- PtAl₂ intermetallic (Fm3̄m), atomic site-swapping disorder, S_LRO = 0.00, versus 1 for the ordered crystal and 0 for random site occupancy: PBEsol (remark: the lattice partly rebuilt itself on relaxing; a cell changed shape, which a film might not allow) minimum Pt–Pt nearest-neighbor distance 2.71 Å, minimum interatomic distance r_min for Pt-Al pairs 2.38 Å, minimum Al–Al nearest-neighbor distance 2.53 Å